Zn6SeSTe4 in C222, orthorhombic was studied in DFT (PBEsol) (remark: doubtful: it includes the strain energy of another functional's geometry), where its formation energy equals -0.46 eV per atom.
TlMo3Te3 in P63/m, hexagonal was studied in PET-OMat-S (machine-learned potential), where its formation energy equals -0.32 eV per atom.